Simulation summary

crystal, system, functional, change in SiF2(OH) height from 0 to 124.43 fs [angstrom]
"α-cristobalite SiO2(101), 4.9 nm⁻² F, + 3.7 nm⁻² HF", "recoil ejection of SiF2(OH) from the surface, 13.49 eV center-of-mass recoil of SiF2(OH) along the outward normal, with its Si atom 1.03 Å below the highest atom and 1 Si-O bond to the substrate, cell area 1.63 nm², T = 0 K, one trajectory", r2SCAN molecular dynamics, 3.50